First-principles data

formula & space group & theory & energy separation ΔE to the next valence band [eV] \\
\hline
CaAl2Te4 & Cccm & r²SCAN+rVV10 & 0.00 \\